HSE06 ΔSCF on r²SCAN geometries run on zinc-blende GaAs in F-43m, Si on As's site next to interstitial H, charge 0, atom: Ga with 1 Si at 2.38 Å and 3 As at 2.46 Å, 2.4 Å from the defect (remark: such values missed their lab check, which had only other elements; one k-point can split like atoms by about 0.3 eV) finished: Ga 2p core-level shift relative to the perfect crystal = -0.30 eV
ωB97M-V//ωB97X-D3(BJ) run on the gas-phase dissociation TiCl3(NEt2)⁺ → TiCl2(NEt2) + Cl⁺ (remark: not checked against measurements; the ion is at best metastable) finished: reaction energy for dissociation at 0 K = 8.42 eV
r²SCAN with half a core hole run on a-InGaZnO₄, O atom (neighbours Ga at 1.87 Å (which has 4 O), Zn at 1.89 Å (4 O), Zn at 1.96 Å (4 O); 2.54 Å from the defect) at an O vacancy (charge 0; the missing O was bonded to 1 In and 3 Zn; nearest metals In at 1.6 Å, Zn at 1.8 Å, Zn at 2.2 Å, Zn at 2.6 Å and In at 3.2 Å), broadening = 1 eV, energy calibrated to expt. ZnO peak (remark: not checked against measurements; a learned potential made the glass) finished: O K-edge absorption intensity at the top of peak 1 of 4 (as a cross section) = 1.11 Mb, oxygen K-edge photoabsorption cross section at peak 2 of 4 = 0.73 Mb, σ_peak (O K-edge XAS, peak 3 of 4) = 0.68 Mb, σ_abs at the 4th of 4 O K-edge maxima = 0.58 Mb
r²SCAN+rVV10 run on organosilica glass (SiCOH) with Si:CH3 = 3:1 (model composition Si₃₀C₁₀O₅₅H₃₀), reaction Si-O + H2O → Si-OH + H-O of one molecule with one Si-O bond, a single typical 1.6 Å bond between the attacked Si (bound to 4 O) and the leaving O (bound to 2 Si, bond angle 164°) (remark: barely checked against measurements; the glass is a bond-switching model; probably about 0.2 eV too low, to judge by coupled cluster on molecules; a higher saddle may lie on the way) finished: ΔE‡ (relative to the separated gas molecule and glass) = 1.51 eV, reaction barrier measured from the molecule's most stable state beside the bond = 1.93 eV
r²SCAN molecular dynamics run on surface formed when 1.7 Cl atoms per nm² are added to clean Si(100) with p(2×2) dimer buckling, recoil ejection of Cl from the surface, primary knock-on atom Cl in the topmost position, 1 Cl–Si bond to the slab, directed along the normal toward vacuum, 1.18 nm² cell, 0 K (remark: this method missed its lab check on differences between elements' cohesive energies; from the kinematics of one elastic head-on hit from behind, so not a sputtering threshold) finished: He ion energy at which the maximum energy transfer equals the threshold recoil energy = 13.8 eV, Ne ion energy at which the maximum energy transfer equals the threshold recoil energy = 5.43 eV, Ar ion energy at which the maximum energy transfer equals the threshold recoil energy = 5.04 eV, Kr ion energy at which the maximum energy transfer equals the threshold recoil energy = 6.01 eV, Xe ion energy at which the maximum energy transfer equals the threshold recoil energy = 7.49 eV, electron beam energy at the knock-on threshold = 75.5 keV
r²SCAN-D4//ωB97X-D3(BJ) run on AlO + Br⁺ + 2e⁻ channel in the electron ionization of gas-phase AlOBr (remark: not checked against measurements) finished: thermochemical threshold at 0 K = 15.52 eV
DFT (LDA) run on Ruddlesden-Popper Sr4Ti3O10, (001) film at -2% biaxial strain, space group Cmce, the ideal Ruddlesden-Popper cell's axes a ≤ b, single domain at 0 K and fixed strain (remark: the same calculation in r2SCAN+rVV10 missed its lab check) finished: average static permittivity ⟨ε_s⟩ = 64.5, out-of-plane static κ = 45.7, ε_a(0) = 74.0, static κ along the b axis = 74.0, static dielectric constant along c = 45.7
scalar-relativistic ωB97M-V run on an isolated pair of neutral Na and K atoms, lowest electronic state found, relative to the separate atoms (remark: not checked against measurements) finished: interaction energy ΔE_int at 1.5 Å = 9.930 eV, interaction energy ΔE_int at 1.6 Å = 6.862 eV, interaction energy ΔE_int at 1.8 Å = 3.358 eV, interaction energy ΔE_int at 2 Å = 1.667 eV, interaction energy ΔE_int at 2.2 Å = 0.756 eV, interaction energy ΔE_int at 2.4 Å = 0.195 eV